Calculated properties

Calculations on AlBN<sub>2</sub> (space group Pmm2) with rev-vdW-DF2 yield a cell parameter a of 2.766 angstrom, a unit-cell parameter b of 6.232 angstrom, a c of 5.016 angstrom, a density of 2.528 g cm⁻³ and a mean nearest-neighbour (NN) spacing of 1.540 angstrom.

Calculations on In<sub>5</sub>Al<sub>2</sub>P<sub>4</sub>As<sub>3</sub> (space group R3m) with PET-OMat-S (machine-learned potential) yield a formation enthalpy of -0.29 eV per atom.

Calculations on O3-NaScO<sub>2</sub> (space group R-3m) (under uniaxial strain of -1.2% in the [0001] direction) with PBE yield a strain energy of 0.990 meV/atom and a uniaxial tensile stress (negative in compression) of -1.937 GPa.

Calculations on Ca<sub>2</sub>In<sub>2</sub>O<sub>5</sub> (space group Ima2) (ε<sub>biax</sub> = +1% in the (001) plane) with HSE06@PBE yield a calculated direct gap E<sub>g</sub>,dir of 2.186 eV.